DFT results

Compound & Symmetry & System & Functional & Remark & Result \\
\hline
wurtzite ZnO & P63mc & S on O's site next to interstitial Li, charge +1 & r2SCAN meta-GGA & such values missed their lab check, which had only other elements & Zn 2p binding-energy shift from the defect-free crystal in the initial-state approximation (average of 2 atoms 2.0 Å from the defect center) 1.25 eV; defect-induced change in the 2p binding energy of one zinc atom 2.6 Å from the center of the defect (initial-state model, relative to the perfect crystal) 0.83 eV; Zn 2p binding-energy shift from the defect-free crystal in the initial-state approximation (average of 2 atoms 3.0 Å from the defect center) 0.80 eV; defect-induced change in the 2p binding energy of one zinc atom 3.3 Å from the center of the defect (initial-state model, relative to the perfect crystal) 0.78 eV; Zn 2p binding-energy shift from the defect-free crystal in the initial-state approximation (average of 2 atoms 3.5 Å from the defect center) 0.68 eV \\
reduced-density amorphous InGaZnO4 (ρ = 5.53 g cm⁻³) & - & H atom (neighbours Ga at 1.60 Å (which has 3 O), In at 2.20 Å (5 O); nearest O at 2.62 and 2.69 Å) at an O vacancy holding two H (charge +2; as one H on metal and a hydroxyl; the missing O was bonded to 1 In and 2 Ga; nearest metals Ga at 1.7 Å, In at 2.2 Å, Ga at 2.5 Å, Zn at 3.0 Å and Ga at 3.5 Å) & HSE06 on r2SCAN geometries & such values missed their lab check, which had only other elements; a learned potential made the glass & C_Q(²H) 0.069 MHz; electric field gradient asymmetry parameter 0.15 \\
gaseous GeMeBr & - & name: bromo(methyl)germanium & ωB97X-D3(BJ) & - & zero-point energy 0.992 eV; harmonic frequency of the softest vibrational mode 98 1/cm; maximum harmonic vibrational wavenumber 3150 1/cm \\
free-standing β-Ga2O3 (001) slab (C2/m phase) with 8 cation layers & - & indexed on a 12.2 × 3.0 × 5.8 Å cell, bare & r2SCAN+rVV10 & the same calculation in HSE06 missed its lab check; the k-mesh can miss a band edge & bulk-referenced ionization potential (average of the two surfaces) 9.70 eV \\
amorphous Al2SiO5 with one added Cu atom & - & charge +2, mean over cells' lowest sites & r2SCAN meta-GGA & this method missed its lab check; a learned potential made the glass & separation of the copper atom from its closest neighbor 1.90 angstrom \\
freestanding monolayer 2H-MoS2 under 2% biaxial tension with one S vacancy & - & - & HSE06 hybrid DFT & - & thermodynamically stable charge state with the Fermi level at mid-gap 0.00 e; highest stable charge state 0.00 e; smallest stable q (signed) -1 e \\
atomic F adsorbed on bare NiSi(010), in the setting Pnma, whose b is the shortest axis & - & coverage 0.89 per nm² & r2SCAN+rVV10 & the thin slab distorts; the surface is metastable, as it has a lower form & length of the shortest adsorbate-to-surface F-Si bond 1.61 angstrom \\
t-ZrO2 (112) slab in vacuum (P42/nmc, 8 cation layers) & - & indexed on a 3.6 × 3.6 × 5.2 Å cell, with 3 × (O replaced by 2 F) on each face per 37 Å² cell & one-shot HSE06 on r2SCAN+rVV10 orbitals and geometries & not checked against measurements; it may have no barrier to the lower form; only metastable; the k-mesh can miss a band edge & IP (average of both sides) 10.57 eV; χ (mean of both faces) 4.54 eV; calculated E_g (counting any surface states) 6.03 eV \\